Computed values

- TiIn in P4/mmm, (101) surface: r²SCAN (remark: on (101), next to Ti) r2SCAN energy of H2O fragments coadsorbed on neighboring sites -2.28 eV
- C15 LaMg2(331): r²SCAN vacuum work function 3.15 eV